a-HfO2 (6.7 OH/nm²), inhibitor layer of isopropanol (bound by iPrOH + OH* → C3H7O* + H2O), supercell area of 1.19 nm² / HSE06-D3(BJ)//r2SCAN+rVV10 (remark: r2SCAN+rVV10 missed its lab check on layers' densities and losses; one patch of a glass that a learned potential made; the full layer is unfavourable at 200 °C and 100 Pa) / reaction energy per molecule for raising the grafting density from 4.2 to 5 nm⁻²: 0.39 eV / reaction energy per molecule for raising the grafting density from 5 to 5.9 nm⁻²: 1.40 eV
RuAl(110) + 16.0 Br/nm² (adsorbed on the bare surface), reaction Br(g) → Br(surface), cell area 1.00 nm² / rev-vdW-DF2//r2SCAN+rVV10 (remark: r2SCAN+rVV10 missed its lab check; a rebuilt layer, which a real surface needn't reach; r2SCAN+rVV10's magnetism here may be an artefact) / avg. reaction energy, zero to current coverage: -2.56 eV
AgAuZn2 [Fm-3m] / r2SCAN + Boltzmann transport with electron-phonon scattering (remark: this method missed its lab check) / intrinsic (phonon-limited) resistivity ρ at 295 K: 6.49 μΩ·cm / electron mean free path at 295 K, ρλ/ρph: 13.1 nm
MgO [Fm-3m], Ga migration by the interstitial mechanism, path: the lowest for long-range travel, charge +1 / HSE06 (remark: a rival form or path lies close; not checked against measurements) / lowest eigenvalue of the saddle-point elastic dipole tensor relative to the orientation-averaged ground state (positive for lattice expansion): -7.5 eV / intermediate principal value of the saddle-point elastic dipole tensor relative to the orientation-averaged ground state (positive = expansive): 3.3 eV / largest principal value of the saddle-point elastic dipole tensor relative to the orientationally averaged ground-state dipole tensor (positive for lattice expansion): 13.7 eV
indium gallium oxide (amorphous, 3 In per 1 Ga), In atom (bonded to 6 O at 2.06 to 2.25 Å), defect-free, melt-quenched sample 1 / r2SCAN (remark: such values missed their lab check, which had only other elements; a learned potential made the glass; the sign means little, as η is near 1) / C_Q(¹¹⁵In): 173 MHz / asymmetry parameter of the nuclear quadrupole interaction: 0.92
low quartz (silicon dioxide), Ge_Si–B_Si pair, spin-1/2 center with charge 0 and roughly C1 symmetry / PBEsol on HSE06 geometries / total spin population on the B atoms: 0.00 electrons / total spin population on the Ge atoms: -0.01 electrons / total spin population on the O atoms: 1.01 electrons / total spin population on the Si atoms: 0.00 electrons
the gas-phase dissociative electron attachment e⁻ + i-C3F7CN → i-C3F7⁻ + CN, parent molecule: heptafluoroisobutyronitrile / r2SCAN-D4//ωB97X-D3(BJ) (remark: not checked against measurements) / 0 K thermochemical threshold energy: 2.11 eV
gas-phase dissociation SiCpF3⁻ → SiCpF2 + F⁻ / ωB97M-V//ωB97X-D3(BJ) (remark: not checked against measurements; the ion is at best metastable) / energy of dissociation at 0 K: 3.33 eV
gas-phase dissociative ionization e⁻ + Ru(PhEt)(dmbd) → Ru(PhEt)⁺ + dmbd + 2 e⁻, PhEt: ethylbenzene, dmbd: 2,3-dimethylbutadiene / ωB97M-V//ωB97X-D3(BJ) (remark: not checked against measurements) / 0 K thermochemical threshold energy: 9.50 eV
pristine C54-TiSi2(001), MoO2Cl2 adsorbed on a full inhibitor layer of trimethoxy(propyl)silane (bound by Si(nPr)(OMe)3 → SiC5H13O2* + CH3O*; 1.3 per nm²), supercell area of 1.57 nm² / rev-vdW-DF2//r2SCAN+rVV10 (remark: not checked against measurements; includes a rearrangement of the surface; the slab has a lower form) / molecular E_ads, negative for exothermic adsorption: -4.36 eV
tetragonal P42/nmc ZrO2 with Zn and Mo substituting 3.12% and 3.12% of the cations, respectively, no applied stress, one SQS realization with cell contents Zr30ZnMoO64 / r2SCAN+rVV10 (remark: not checked against measurements) / K_VRH: 189 GPa / shear modulus G (VRH): 64 GPa
lanthanum and cerium co-doped monoclinic HfO2 (P21/c) on 12.5% and 6.25% of cation sites respectively, with 3.12% of O sites vacant for charge compensation, no applied stress, one SQS realization with cell contents Hf26La4Ce2O62 / LDA (remark: not checked against measurements; the polar phase is strongly distorted) / energy relative to the polar orthorhombic Pca2_1 phase: 42.9 meV per formula unit
homogeneous gas-phase silylation step CuI + SiH4 → Cu(SiH3) + HI / transition-state theory with Eckart tunneling on ωB97M-V//ωB97X-D3(BJ) (remark: not checked against measurements) / common logarithm of the limiting high-pressure reaction probability per collision at 100 °C: -15.7 / common logarithm of the limiting high-pressure reaction probability per collision at 200 °C: -12.9 / common logarithm of the limiting high-pressure reaction probability per collision at 300 °C: -11.0 / common logarithm of the limiting high-pressure reaction probability per collision at 400 °C: -9.7
gas-phase dissociative ionization e⁻ + GaMe2(nBu) → GaMe(nBu) + CH3⁺ + 2 e⁻ / PBE0-D3(BJ)//ωB97X-D3(BJ) (remark: not checked against measurements) / 0 K thermochemical threshold energy: 13.11 eV
aqueous scission of the germanium–oxygen bond in GeCl2(OH)-OGeH3 (a molecular model for GeO2) by HF in the presence of H3O⁺, associative reaction path, 1 M etchant as a preformed complex, 3 added explicit waters / ωB97M-V/SMD//B3LYP-D4 (remark: this method missed its lab check) / complexation free energy at 25 °C (reactant complex minus separated reactants): 28.5 kJ mol⁻¹ / Gibbs free energy of the first transition state (Ge-F bond formation and H transfer) relative to the separated reactants at 25 °C: 39.9 kJ mol⁻¹ / relative Gibbs energy of intermediate 1 (adduct, 25 °C, separated reactants = 0): 26.5 kJ mol⁻¹ / relative free energy at 25 °C of the adduct formed as the second intermediate, with the sum of the isolated reactants set to zero: 12.5 kJ mol⁻¹ / ΔGPC relative to isolated reactants (T = 25 °C): 19.7 kJ mol⁻¹
the gas-phase dissociative electron attachment e⁻ + Si(NMe2)3(OEt) → Si(NMe2)3⁻ + OEt / B2GP-PLYP-D3(BJ)//ωB97X-D3(BJ) (remark: not checked against measurements; a structure keeps a stray imaginary mode) / 0 K thermochemical threshold energy: 4.25 eV
tellurantimony (antimony tritelluride), Ge_Sb / HSE06 / nearest-neighbour distance dNN of Ge (neighbour: Te), charge -1: 2.88 Å / germanium displacement from the lattice site in the -1 charge state: 0.01 Å
wurtzite aluminum nitride, Co_Al, lowest-energy structure taken separately for each charge / r2SCAN (remark: not checked against measurements) / lowest eigenvalue of the elastic dipole tensor in charge state +1, with the Fermi level at the VBM (positive for lattice expansion): -1.6 eV / intermediate principal value of the elastic dipole tensor (positive = expansive) for charge state +1, Fermi level at the VBM: -1.6 eV / maximum eigenvalue of the elastic dipole tensor Pij for q = +1 and EF = E_VBM (positive = expansive): 7.4 eV
reactant complex (RC) for the ligand-exchange reaction CuCl + AlH(CH3)2 → CuH + Al(CH3)2Cl in the gas phase, total electron spin 0 / ωB97X-D3(BJ) / ΔS(298 K, 1 bar) relative to separated reactants: -153.6 J/(mol K) / r(Cu–Al) for the extra bond linking the two reactants: 2.38 Å / MBO(Cu–Al) for the additional bond between reactants 1 and 2: 0.27 / r(Cu–C) for the extra bond linking the two reactants: 2.00 Å / MBO(Cu–C) for the additional bond between reactants 1 and 2: 0.68 / Σq_Hirshfeld (atoms of reactant 1): 0.18 e
indium zinc oxide (amorphous, 5 In per 1 Zn), In atom (bonded to 5 O; 3.39 Å from the defect) at an O vacancy (charge 0; the missing O was bonded to 3 In; nearest metals In at 1.9 Å, In at 2.5 Å, In at 2.5 Å, In at 3.1 Å and In at 3.3 Å) / LAK on r2SCAN geometries (remark: such values missed their lab check, which had only other elements; a learned potential made the glass; it may ionize in a larger cell) / C_Q(¹¹⁵In): -205 MHz
the gas-phase reaction Al(CH3)3 → Al(CH2)(CH3) + CH4 / CCSD(T)//PBE0-D3(BJ) (remark: not checked against measurements) / ΔH_rxn at 298 K: 253.8 kJ mol⁻¹
the gas-phase ion-pair formation e⁻ + PtBr3 → PtBr2⁺ + Br⁻ + e⁻ / B2GP-PLYP-D3(BJ)//ωB97X-D3(BJ) (remark: not checked against measurements; a ground state's spin is unsure) / 0 K thermochemical threshold energy: 8.37 eV
wurtzite ZnO [P63mc], Cu on Zn's site next to a vacancy of Zn, charge -1, spin 1, about Cs symmetry, nucleus: O with 1 Cu at 1.82 Å and 2 Zn at 1.94 Å, 1.82 Å from the atom with the most spin / PBEsol on HSE06 geometries / isotropic ¹⁷O hyperfine constant A_iso: -9.01 MHz / b(¹⁷O) in A∥ = a + 2b: -18.9 MHz / ¹⁷O nuclear quadrupole coupling e²Qq/h: -2.64 MHz / local spin population from Voronoi analysis: 0.331 electrons
the reaction Ti(N(CH3)2)3Cp(g) + 2 [AlCl3]2(g) + 13/2 H2(g) → Al3Ti(s) + AlHCl2(g) + 3 CH3NCH2(g) + 5/2 C2H4(g) + 10 HCl(g) / r2SCAN+rVV10//rev-vdW-DF2 (remark: this method missed its lab check, putting depositions too far uphill) / reaction energy (electronic): 18.27 eV / thermodynamic driving force as ΔG of reaction at 200 °C, each gas at 1 bar: 12.47 eV / thermodynamic driving force as ΔG of reaction at 300 °C, each gas at 1 bar: 11.32 eV / thermodynamic driving force as ΔG of reaction at 400 °C, each gas at 1 bar: 10.18 eV